crystal, symmetry, theory, highest Gamma-point phonon wavenumber of the calculated cell [cm⁻¹]
AsBaNa, #216, PBEsol, 161.7